{"compound": "LiAl(PO4)F", "space_group": "P-1", "method": "r2SCAN", "energy separation between the two highest valence bands [eV]": 0.16}
{"compound": "Fr2PuCl6", "space_group": "P-3m1", "method": "r2SCAN+U", "average Bader volume of Fr [Å³]": 43.2, "average Bader volume of Pu [Å³]": 17.9, "average Bader volume of Cl [Å³]": 34.0}
{"compound": "C13H13N3O2", "space_group": "#4", "method": "r2SCAN+rVV10", "electron effective mass at 8° from c* [m0]": 2.0, "electron effective mass along b [m0]": 2.6, "effective mass m_n* for electrons 8° away from the a axis [m0]": 8.4}
{"compound": "C9H15ClN2O3", "space_group": "#4", "method": "r2SCAN+rVV10 shifted to the HSE06 gap", "RI (long-wavelength limit)": 1.67, "ion-clamped dielectric constant": 2.77, "index of refraction at 589 nm": 1.70, "long-wavelength Δn": 0.175, "birefringence at a wavelength of 589 nm": 0.196, "Abbe no.": 31}
{"compound": "C7H14ClN10NdO6", "space_group": "#2", "method": "r2SCAN+rVV10", "in-plane m_e* [m0]": 18, "m_e* (DOS) [m0]": 9.2, "effective density of states at the conduction band edge at room temperature [cm⁻³]": 7e+20, "energy distance from the lowest conduction band to the next [eV]": 0.00, "m_h* [m0]": 26, "hole mass m_h along the layers [m0]": 28}
{"compound": "Cu3Au8", "space_group": "#12", "method": "r2SCAN", "formation energy per atom [eV atom⁻¹]": -0.02}
{"compound": "La2Pt6AlB", "space_group": "#107", "method": "r2SCAN", "DOS at the Fermi level (SOC included) [per eV per atom]": 0.16, "binding energy per atom relative to free atoms (SOC included) [eV atom⁻¹]": 5.82}
{"compound": "K2TlPuBr6", "space_group": "#14", "method": "r2SCAN+U", "d_NN(Pu–Br) [Å]": 2.88, "d_NN(Tl–Br) [Å]": 3.24, "d_NN(K–Br) [Å]": 3.30}
{"compound": "HgH2SeBr2", "space_group": "#36", "method": "r2SCAN+rVV10 shifted to the HSE06 gap", "RI (long-wavelength limit)": 2.15, "ion-clamped dielectric constant": 4.62, "index of refraction at 589 nm": 2.26, "long-wavelength Δn": 0.147, "birefringence at a wavelength of 589 nm": 0.157, "Abbe no.": 12}
{"compound": "C18H16N2S3", "space_group": "#15", "method": "r2SCAN with spin–orbit coupling", "energy separation of the spin-split valence bands [meV]": 0.00, "linear spin-splitting coefficient for holes [eV Å]": 0.00, "conduction-band spin splitting Δ_c [meV]": 0.00, "conduction-band spin-splitting constant α [eV Å]": 0.00}
{"compound": "Ca3Zn2Al7", "space_group": "#166", "method": "r2SCAN", "ε_2^inter(3 eV)": 15, "ε_2^inter(5 eV)": 4.1}
{"compound": "Ca4Ni4Sn3", "space_group": "#63", "method": "r2SCAN", "ρλ figure of merit along the worst transport axis [×10⁻¹⁶ Ω m²]": 123}
{"compound": "Ti3NbMn2", "space_group": "#123", "method": "r2SCAN", "wavelength of the dip in reflectivity [nm]": 520, "R at the reflectance dip [%]": 52}
{"compound": "C16H14Cu2I2N4S2", "space_group": "#14", "method": "r2SCAN+rVV10", "energy separation between the two highest valence bands [eV]": 0.00}
{"compound": "MgPd2Si2", "space_group": "#69", "method": "r2SCAN", "L* value": 84, "a*": -4, "CIELAB b*": 8, "C*_ab": 9}
{"compound": "AgCr(SeO3)2", "space_group": "#33", "method": "r2SCAN+U", "Ag 4d orbital occupancy per atom": 9.9, "silver 4d band centre (filled states only, valence band top at zero) [eV]": -1.73, "Cr 3d orbital occupancy per atom": 4.1, "chromium 3d band centre (filled states only, valence band top at zero) [eV]": -2.33, "Se 4p orbital occupancy per atom": 2.1, "selenium 4p band centre (filled states only, valence band top at zero) [eV]": -5.70}
{"compound": "Th(NO3)2(OH)2·2H2O", "space_group": "#15", "method": "HSE06", "calculated bandgap [eV]": 5.54}
{"compound": "AgGa5Al6", "space_group": "#12", "method": "r2SCAN", "single-crystal elastic constant C44 [GPa]": 18.8, "single-crystal elastic constant C55 [GPa]": 21.3, "single-crystal elastic constant C66 [GPa]": 20.5, "single-crystal elastic constant C15 [GPa]": -6.9, "single-crystal elastic constant C25 [GPa]": 5.4, "single-crystal elastic constant C35 [GPa]": -1.6}
{"compound": "CaY2Se2S2", "space_group": "P2/m", "method": "r2SCAN+rVV10", "average Bader volume of Ca [Å³]": 13.7, "average Bader volume of Y [Å³]": 14.6, "average Bader volume of Se [Å³]": 37.3, "average Bader volume of S [Å³]": 34.2}
{"compound": "Ba2LaCu3O7", "space_group": "#99", "method": "r2SCAN", "Bader partial charge averaged over Ba sites [e]": 1.55, "Bader partial charge averaged over La sites [e]": 2.11, "Bader partial charge averaged over Cu sites [e]": 1.12, "Bader partial charge averaged over O sites [e]": -1.22}
{"compound": "Sc3RhIn2", "space_group": "Cmmm", "method": "r2SCAN", "Sc 3d orbital occupancy per atom": 1.8, "band center ε_3d − E_F of occupied Sc states [eV]": -2.00, "Rh 4d orbital occupancy per atom": 8.4, "band center ε_4d − E_F of occupied Rh states [eV]": -2.66, "In 5s orbital occupancy per atom": 1.2, "band center ε_5s − E_F of occupied In states [eV]": -6.14}
{"compound": "Li8ThSe6", "space_group": "#148", "method": "r2SCAN", "electron effective mass [m0]": 1.30}
{"compound": "Sc3AlB4", "space_group": "#47", "method": "r2SCAN", "wavelength of the dip in reflectivity [nm]": 580, "R at the reflectance dip [%]": 41}
{"compound": "K2Mg(CO3)2·4H2O", "space_group": "P21/c", "method": "r2SCAN+rVV10", "band-gap shift per unit pressure [meV/GPa]": 204, "calculated band-gap deformation potential dE_g/d ln V [eV]": -6.21, "calculated direct-gap volume deformation potential a_V [eV]": -6.36, "modulus of hydrostatic compression [GPa]": 30.5}
{"compound": "FrLi2Bi", "space_group": "#59", "method": "r2SCAN+rVV10", "energy separation between the two highest valence bands [eV]": 0.21}
{"compound": "ScTiAu4Ga2", "space_group": "#123", "method": "r2SCAN", "hyperbolic bandwidth [eV]": 0.00, "mean imaginary part of the interband dielectric function from 800 to 2500 nm": 39}
{"compound": "La3Pt2Si2N3", "space_group": "I4/mmm", "method": "r2SCAN", "volume-normalized absorption cross section of a small nanosphere in water (400–700 nm) [μm²/μm³]": 14, "volume-normalized absorption cross section of a small nanosphere in water (700–1350 nm) [μm²/μm³]": 11}
{"compound": "KTl2CrF6", "space_group": "#225", "method": "r2SCAN+U shifted to the HSE06 gap", "RI (long-wavelength limit)": 1.69, "ion-clamped dielectric constant": 2.85, "index of refraction at 589 nm": 1.71, "Abbe no.": 43, "energy at which direct absorption first reaches 1 per micrometre [eV]": 5.42, "calculated E_onset − E_g [eV]": 0.80}
{"compound": "C14H14OSe", "space_group": "#2", "method": "r2SCAN+rVV10", "single-crystal elastic constant C11 [GPa]": 17.0, "single-crystal elastic constant C12 [GPa]": 8.4, "single-crystal elastic constant C13 [GPa]": 7.3, "single-crystal elastic constant C22 [GPa]": 29.0, "single-crystal elastic constant C23 [GPa]": 8.2, "single-crystal elastic constant C33 [GPa]": 22.6}
{"compound": "Co6GeSi", "space_group": "#123", "method": "r2SCAN", "electric field gradient V_zz at Ge [×10²¹ V/m²]": 0.18, "Ge-site field-gradient asymmetry parameter": 0.00, "absolute value of eQV_zz/h at the germanium nucleus [MHz]": 0.839, "highest ν_NQR(Ge) [MHz]": 0.140, "electric field gradient V_zz at Si [×10²¹ V/m²]": 0.00}
{"compound": "AgWAsO6", "space_group": "#163", "method": "r2SCAN", "Bader partial charge averaged over Ag sites [e]": 0.82, "Bader partial charge averaged over W sites [e]": 3.11, "Bader partial charge averaged over As sites [e]": 2.86, "Bader partial charge averaged over O sites [e]": -1.13}
{"compound": "HfTi4Sn", "space_group": "#191", "method": "r2SCAN", "DOS at the Fermi level (SOC included) [per eV per atom]": 0.34}